Task: estimate the one-shot HSE06 on r2SCAN+rVV10 orbitals and geometries result for a substrate-free Hf0.5Zr0.5O2 film with a thickness of 8 cation layers, cut parallel to the (011) plane of the polar Pca21 crystal (polar axis c, Hf and Zr in alternate planes, with 5 H2O taken up on each face per 37 Å² cell) (remark: not checked against measurements; the bare film is only metastable; some molecules are loosely bound and turn easily; sensitive to the arrangement of H).
Answer: Δ(E_vac − E_VBM) relative to the bare film (bulk VBM, mean of the two faces) 0.25 eV

Q: What does r2SCAN+rVV10 give for a substrate-free ZrO2 film with a thickness of 8 cation layers, cut parallel to the (101) plane of the polar Pca21 crystal (polar axis c, with 2 × (O replaced by 2 F) on each face per 37 Å² cell) (remark: not checked against measurements; the bare film is only metastable; it may have no barrier to the lower form; only metastable)?
A: The Δ(E_vac − E_VBM) relative to the bare film (bulk VBM, mean of the two faces) is 2.23 eV.